Computed values

Task: estimate the r²SCAN result for the (100) surface plane of mercury thallium sulfide HgTl4S2 in P-1, no. 2 (15.5 Å slab).
Answer: calculated minimum direct band gap 1.520 eV